Computed values

| crystal | space group | case | method | remark | result |
|---|---|---|---|---|---|
| InBi3SSeTe4 | Cm, #8 | - | r²SCAN | doubtful | hole mass (harmonic mean over directions) 0.300 m_e |
| rubidium nickel indium chloride RbNiInCl6 | P312, trigonal | - | GGA-PBEsol | doubtful | hole mass (harmonic mean over directions) 3.595 m_e |
| CaAlGeO$_4$F | C2/c | - | TASK | - | hole mass (harmonic mean over directions) 2.164 m_e |
| Pt3PdS8 | R-3m | - | LDA | - | hole mass (harmonic mean over directions) 1.110 m_e |
| Ag3VSe4 | P-43m | - | r²SCAN | - | hole mass (harmonic mean over directions) 0.625 m_e |
| rubidium lithium molybdate | P6$_3$ | - | TASK | doubtful | hole mass (harmonic mean over directions) 5.806 m_e |
| LiZrRhSn | F-43m | - | r2SCAN+rVV10 | doubtful | hole mass (harmonic mean over directions) 0.890 m_e |
| Cd$_3$Mg$_2$ZnSe$_5$Te | Cm | - | r²SCAN | doubtful | hole mass (harmonic mean over directions) 0.380 m_e |
| ordered Sr$_{0.5}$Ca$_{0.5}$B$_2$C$_2$ | I422 | - | r²SCAN | - | hole mass (harmonic mean over directions) 0.513 m_e; shear modulus (Hill average) 98.87 GPa; Young's modulus (Hill average) 239.4 GPa; energy of mixing from SrB2C2 and CaB2C2 in the I4/mcm structure 12.51 meV/atom; Poisson's ratio (Hill average) 0.211; longitudinal speed of sound in a polycrystal 9.160 km/s |
| Al$_3$GaN$_3$P | Pm | - | r²SCAN | - | hole mass (harmonic mean over directions) 0.405 m_e; energy of mixing from Al4N3P and Ga4N3P in the Pm structure 2.249 meV/atom |
| PdSeO3 | C2/m | sheet, 2 layers | rVV10 | - | hole mass (harmonic mean over directions) 1.639 m_e |
| RbO$_4$Br | Pnma | - | SCAN | doubtful | hole mass (harmonic mean over directions) 6.430 m_e |
| ZnS$_2$C$_2$O$_6$F$_6$ | R-3 | two-dimensional crystal, 1-layer-thick film | rVV10 | doubtful | hole mass (harmonic mean over directions) 1.940 m_e |
| CsRbMgCrH$_6$ | P3m1 | - | SCAN+rVV10 | - | hole mass (harmonic mean over directions) 3.247 m_e; largest spin moment on one atom 1.982 μB |
| ordered Hf$_{0.8}$Zr$_{0.2}$S$_{0.8}$Se$_{1.2}$ | Cm | - | LDA | - | hole mass (harmonic mean over directions) 0.252 m_e |
| Cs$_2$PbZn$_2$S$_4$ | C2/m | - | r²SCAN | - | hole mass (harmonic mean over directions) 1.191 m_e |
| Sn$_3$S$_4$Se$_2$ | R3 | - | r2SCAN+D3(BJ) | - | hole mass (harmonic mean over directions) 1.172 m_e |
| BiSb3O2S4 | Cm | - | r²SCAN | doubtful | hole mass (harmonic mean over directions) 0.904 m_e |
| WMoS3Te | Pm | sheet, 1 layer | rev-vdW-DF2 | doubtful | hole mass (harmonic mean over directions) 0.637 m_e |
| Mo2SeTe3 | Cm | sheet, 3 layers | v2-sregTM | doubtful | hole mass (harmonic mean over directions) 0.712 m_e |
| Rb$_2$CuAuCl$_2$Br$_4$ | I4/mmm | - | r2SCAN+SOC | - | hole mass (harmonic mean over directions) 0.269 m_e |
| W$_2$SO$_5$ | P4mm | - | HSE | - | hole mass (harmonic mean over directions) 1.510 m_e |
| VNICl$_3$ | P-1 | two-dimensional crystal, 1-layer-thick film | HISS | doubtful | hole mass (harmonic mean over directions) 1.581 m_e |
| Rb$_2$LiCoCl$_6$ | P-3m1 | - | GGA-PBEsol | doubtful | hole mass (harmonic mean over directions) 4.476 m_e |